Cl substituting for Si at the coincidence interface of Pnma NiSi(010) with two sheets of graphene, substituting for Si 0.8 Å from the interface plane, one solute atom per 1.13 nm², matched at 4:21 surface cells, rotated by 12.6°, graphene strained by 2.4% and 1%; r2SCAN+rVV10 (remark: not checked against measurements; an idealized interface, with no sites tried inside the graphene; the solute relaxes over 1 Å off that site); segregation energy from a substitutional site in bulk NiSi (negative if bound) -3.27 eV